[DFT (r2SCAN)] PdTa on amorphous HfO2 (remark: a learned potential made the glass): separated-electrode WF = 4.174 eV, W_sep (unrelaxed) = 2.438 J/m2
[DFT (r2SCAN)] largely disordered CaZr gate on HfO2, with 4.5 O/nm² at the interface (remark: a learned potential made the glass): separated-electrode WF = 3.188 eV
[DFT (r2SCAN)] NbPt on amorphous ZrO2 (remark: a learned potential made the glass): separated-electrode WF = 4.046 eV, W_sep (unrelaxed) = 3.188 J/m2
[DFT (r2SCAN)] Ni3Fe gate on Al2O3 (remark: a learned potential made the glass): separated-electrode WF = 4.375 eV, W_sep (unrelaxed) = 1.692 J/m2
[DFT (r2SCAN)] Cr gate on ZrO2 (remark: a learned potential made the glass): separated-electrode WF = 4.088 eV, W_sep (unrelaxed) = 3.356 J/m2
[DFT (r2SCAN)] largely disordered CuLu gate on HfO2, with 4.5 O/nm² at the interface (remark: a learned potential made the glass): separated-electrode WF = 3.585 eV
[DFT (r2SCAN)] crystalline Re3Ni on amorphous Al2O3 with 2 O/nm² between them (remark: a learned potential made the glass): separated-electrode WF = 5.273 eV, W_sep (unrelaxed) = 1.824 J/m2
[DFT (r2SCAN)] crystalline TaZrC2 gate on ZrO2 (remark: a learned potential made the glass): separated-electrode WF = 3.226 eV, W_sep (unrelaxed) = 1.998 J/m2
[DFT (r2SCAN)] crystalline MoC gate on HfO2 (remark: a learned potential made the glass): separated-electrode WF = 4.194 eV, W_sep (unrelaxed) = 1.240 J/m2
[DFT (r2SCAN)] crystalline Hf3MoC4 on amorphous ZrO2 with 4.5 O/nm² between them (remark: a learned potential made the glass): separated-electrode WF = 5.047 eV
[DFT (r2SCAN)] crystalline Hf3ZrC4 gate on ZrO2 (remark: a learned potential made the glass): separated-electrode WF = 3.946 eV, W_sep (unrelaxed) = 2.062 J/m2
[DFT (r2SCAN)] largely disordered AuBa gate on ZrO2, with 7 O/nm² at the interface (remark: a learned potential made the glass): separated-electrode WF = 2.797 eV
[DFT (r2SCAN)] Ag3Nb gate on HfO2 (remark: a learned potential made the glass): separated-electrode WF = 4.051 eV, W_sep (unrelaxed) = 0.780 J/m2
[DFT (r2SCAN)] largely disordered CdMg gate on ZrO2, with 7 O/nm² at the interface (remark: a learned potential made the glass): separated-electrode WF = 4.400 eV
[DFT (r2SCAN)] crystalline ZrAlN2 gate on ZrO2, with 7 O/nm² at the interface (remark: a learned potential made the glass): separated-electrode WF = 5.803 eV
[DFT (r2SCAN)] largely disordered ReZr gate on HfO2, with 4.5 O/nm² at the interface (remark: a learned potential made the glass): separated-electrode WF = 3.646 eV